Simulation summary

BLYP run on Al₂CaBa₂P₄ in #2, Lu dopant on a Ca site, substitution level 1/4 (remark: doubtful: it includes the strain energy of another functional's geometry) finished: substitutional energy = 0.29 eV
r2SCAN run on rocksalt HfC in #225, F dopant on a C site, substitution level 1/16 (remark: doubtful) finished: substitutional energy = -3.00 eV
PBEsol run on CdHgSe2 in P1, Al substituting for Hg (site 1 of 2), 1 in 8 finished: substitutional energy = -0.92 eV
PBEsol run on Y₂BaO₄ in #227, Ca dopant on a Ba site, substitution level 1/8 finished: substitutional energy = -0.42 eV
MACE-MPA-0 (machine-learned potential) run on NbZrO₄F in #17, Ta dopant on a Zr site, substitution level 1/4 finished: substitutional energy = 2.07 eV
PBEsol run on RbBrCl₂ in #194, Te dopant on a Br site, substitution level 1/8 finished: substitutional energy = 1.14 eV
r2SCAN+SOC run on Ni₂MoSi₂ in #127, Sb dopant on a Si site, substitution level 1/12 (remark: doubtful: it includes the strain energy of another functional's geometry) finished: substitutional energy = 2.67 eV
HSE06 run on La2AgCu3Al4 in P-4m2, Pt substituting for Ag, 1 in 4 finished: substitutional energy = -2.16 eV
LDA run on AuIr₂Ti₂ in #127, Pt dopant on an Ir site, substitution level 1/12 (remark: doubtful: it includes the strain energy of another functional's geometry) finished: substitutional energy = -0.37 eV
PBEsol run on InCuAu₂ in #119, Hg dopant on an In site, substitution level 1/9 finished: substitutional energy = 0.57 eV
HSE06 run on SnGe₁₁ in #5, B dopant on a Ge site (site 4 of 6), substitution level 1/22 (remark: doubtful: it includes the strain energy of another functional's geometry) finished: substitutional energy = 1.63 eV
PET-OMat-S (machine-learned potential) run on GaNb₃C₂ in #194, Sc dopant on a Nb site (3-fold site), substitution level 1/24 finished: substitutional energy = -0.56 eV
r2SCAN+rVV10 run on lithium niobite (NbLiO₂), Ag dopant on a Nb site, substitution level 1/8 finished: substitutional energy = 6.55 eV
HSE06 run on Cd₃Mg₂Se₅ in #119, Bi dopant on a Se site (site 1 of 3), substitution level 1/25 (remark: doubtful: it includes the strain energy of another functional's geometry) finished: substitutional energy = 3.14 eV
optB88-vdW run on Cu₂NbZr₃ in #123, Ta dopant on a Nb site, substitution level 1/4 (remark: doubtful: it includes the strain energy of another functional's geometry) finished: substitutional energy = 0.20 eV
r2SCAN run on Co₂Sc₃Si₃ in #63, Sb dopant on a Si site (next to 3 Co, 5 Sc and 1 Si), substitution level 1/18 finished: substitutional energy = 0.87 eV
MACE-MPA-0 (machine-learned potential) run on PtSnNbS₆ in #156, Ta dopant on a Pt site, substitution level 1/4 (remark: doubtful: it includes the strain energy of another functional's geometry) finished: substitutional energy = -1.41 eV
r2SCAN+SOC run on 2H-NbS2 in P63/mmc, I substituting for S, 1 in 16 (remark: doubtful: it includes the strain energy of another functional's geometry) finished: substitutional energy = 0.11 eV
r2SCAN+D3(BJ)-ATM run on CaGeO3 perovskite in Pnma, As substituting for Ge, 1 in 8 finished: substitutional energy = 2.94 eV
HSE06 run on AlFeRu₂ in #166, Ir dopant on a Ru site, substitution level 1/16 finished: substitutional energy = -0.82 eV
HSE06 run on Mo4SSe2Te5 in Cm, As substituting for Se (site 2 of 2), 1 in 4 (remark: doubtful: it includes the strain energy of another functional's geometry) finished: substitutional energy = 1.44 eV
r2SCAN run on Ni₃PtGeSi₃ in #146, Pd dopant on a Pt site, substitution level 1/4 finished: substitutional energy = 0.09 eV
r2SCAN+SOC run on Hg6SeTe5 in P2, As substituting for Te (site 1 of 3), 1 in 10 (remark: doubtful: it includes the strain energy of another functional's geometry) finished: substitutional energy = 1.02 eV
PBEsol run on NiRh₅Ta₂ in #55, Pt dopant on a Ni site, substitution level 1/4 finished: substitutional energy = -0.63 eV